Computed values

NiHgSi₄ (P4/mmm), at 6 GPa by MACE-MPA-0 (machine-learned potential) => average volume per atom 16.0 Å³ per atom
GeBi2S2Te2 (Cm) by PBEsol => E_f -0.14 eV atom⁻¹